Computed values

Compound  Symmetry  Case  Functional  Remark  CBM effective mass [m_0]
Sr3SnGe2F18  R32  -  BLYP+D3(BJ)  -  0.74
monoclinic CoCl3  C2/m, monoclinic  2D form, 3 layers  HSE  doubtful  4.18
trigonal Pb2SrTe3  P-3m1, trigonal  -  HISS  -  0.20
monoclinic Au2RbCs3P2  Pm, monoclinic  -  HSE  doubtful  0.43
triclinic Pb6TeSe3Br4  P1, triclinic  -  r²SCAN  -  0.30
orthorhombic InAgTeS  I2_12_12_1, orthorhombic  -  r²SCAN  -  0.09
monoclinic Ga4InAlTe3S3  Cm, monoclinic  -  SCAN+rVV10  -  0.31
orthorhombic ScLuS2Br2  Pmm2, orthorhombic  -  MS-B86bl  -  1.74
rhombohedral Al4CdSb4S  R3m, rhombohedral  -  r²SCAN  -  0.17
monoclinic Ag2RbCsS6  C2, monoclinic  -  GGA-PBEsol  -  0.42
tetragonal AlNaSe2  I-42d, tetragonal  -  HSE  -  0.23
orthorhombic Ge2SeTe  Pmc2_1, orthorhombic  -  SCAN  -  0.22
orthorhombic CdInTlGeSe4  I222, orthorhombic  -  r²SCAN  -  0.48
trigonal Hf2ZrS6  P-31m, trigonal  -  rev-vdW-DF2  -  0.58
trigonal Al2Mg2Se3Te2  P-3m1, trigonal  -  HISS  -  0.31
trigonal Sr3Al3Si2NbO14  P321, trigonal  -  r²SCAN  doubtful  2.75
Cs4HgP2  R-3m  -  GGA-PBEsol  -  0.31
monoclinic V2AgLi5S6Se2  Cm, monoclinic  -  LDA  -  2.09
monoclinic ZnBeSiGeAs4  C2, monoclinic  -  r²SCAN  -  0.35
monoclinic ScY7O12  Pm, monoclinic  -  GGA-PBEsol  -  0.72
monoclinic Cu2Na2RbCsP2  Pm, monoclinic  -  LDA  -  0.22
LaSbO4  C2/c  -  rSCAN  -  0.46
orthorhombic Ga2TeSe  Pnma, orthorhombic  2D form, 2 layers  r2SCAN+D3(BJ)  doubtful: the result may have an error that comes from the set-up or the analysis  0.22
monoclinic RhTeBr  C2/m, monoclinic  -  LDA  doubtful  0.40
rhombohedral CaPS3  R-3, rhombohedral  2D form, 2 layers  HISS  -  0.57
NaLi4NBr2  R-3m  -  r²SCAN  -  0.34
CsIBr2  R-3m  -  r2SCAN+SOC  -  0.91
tetragonal Au2BrI  P4_2cm, tetragonal  -  rVV10  -  0.49
cubic Cd3MgTe4  P-43m, cubic  -  r²SCAN  -  0.12
ZrSn2S5Se  Cm  sheet, 2 layers  rVV10  -  0.91
tetragonal CdMgSe2  I-42d, tetragonal  -  SCAN+rVV10  -  0.17
CsRhSe2  R3m  -  LDA  -  0.36